Computed values

rVV10 gives Sn₂OBr₂ [C2/m] a lowest optical phonon at the zone centre (negative if imaginary) of 40.24 cm⁻¹.

DFT (r2SCAN) predicts that bismuth dioxide [C2/c] has a lowest optical phonon at the zone centre (negative if imaginary) of 55.78 cm⁻¹, a mean electronic relative permittivity of 6.285 and a long-wavelength refractive index (mean over directions) of 2.507.

hybrid DFT (HSE06) predicts that TiBiTe₂ [P6̄m2] has a lowest optical phonon at the zone centre (negative if imaginary) of 35.13 cm⁻¹.

r2SCAN+rVV10 predicts that cadmium bromide [P3m1] has a lowest optical phonon at the zone centre (negative if imaginary) of 16.36 cm⁻¹.

hybrid DFT (HSE06) predicts that BaCdAsH [P4/nmm] has a lowest optical phonon at the zone centre (negative if imaginary) of 58.54 cm⁻¹.

DFT (r2SCAN) gives luzonite-type In₀.₂₅Ga₀.₇₅P a lowest optical phonon at the zone centre (negative if imaginary) of 91.95 cm⁻¹, a mean lattice thermal conductivity at 300 K of 61.54 W/(m K) and a mean lattice thermal conductivity at 300 K with a single isotope of each element of 64.47 W/(m K).

DFT (PBEsol) predicts that Ti₆Ge₂Si [P6̄2m] has a lowest optical phonon at the zone centre (negative if imaginary) of 135.0 cm⁻¹, a resistivity from phonons at 300 K (in the basal plane) of 69.37 μΩ cm, a resistivity from phonons at 300 K (along c) of 13.15 μΩ cm, an electron-phonon coupling constant λ of 0.169 and an electrons' mean free path at 300 K of 8.173 nm.

DFT (PBEsol) predicts that ScSbNi₂O₆ [R3] (-0.5% (112̄0) biaxial strain) (remark: not the ground state) has a lowest optical phonon at the zone centre (negative if imaginary) of 166.4 cm⁻¹.